DFT results

| crystal | functional | remark | result |
|---|---|---|---|
| monoclinic Ga2Se3 (010)/tetragonal MgF2 (100) heterointerface | r²SCAN+rVV10 with HSE06 band edges | - | barrier height for holes going from Ga2Se3 to MgF2 5.87 eV; barrier height for electrons going from MgF2 to Ga2Se3 -1.70 eV |
| P63/mmc LiNbO2(0001) on Pm-3m Sr3BiN(110) | r²SCAN+rVV10 | - | work of separation 0.88 J/m²; shortest distance across the interface 2.53 Å; interface dipole barrier -0.92 eV |
| YSn3 on AlGaSb2(001) | r²SCAN with HSE06 band edges | this method failed its lab check | ΦBn 0.18 eV; ΦBp 0.67 eV |
| Yb3Si5 on InP(110) | r²SCAN with HSE06 band edges | this method failed a lab check: a barrier's change between two contacts on one III–V crystal; this method failed a lab check: a barrier's change between two nitrides or other such compounds on Si or Ge | ΦBn 0.30 eV; ΦBp 1.04 eV |
| cubic Cr (111)/orthorhombic PtGe (101) | r²SCAN+rVV10 | - | work of separation 3.71 J/m²; shortest distance across the interface 2.47 Å; interfacial contact potential -1.13 eV |
| cubic Lu2Ti2O7 (100) with a hexagonal Hf (10-10) overlayer | r²SCAN+rVV10 with HSE06 band edges | this method failed a lab check: a barrier's change between two metals on one substrate | ΦBn 0.39 eV; ΦBp 3.88 eV |
| CuAu (101) deposited on ZrO2 (100) (polar orthorhombic hafnia type) | r²SCAN+rVV10 with HSE06 band edges | - | ΦBn 1.47 eV |
| Pnma Co2Si(100) on Pnma TaVO5(100) | r²SCAN+rVV10 with HSE06 band edges | this method failed a lab check: a barrier's change between two metals on one substrate | ΦBn 0.17 eV; ΦBp 3.32 eV |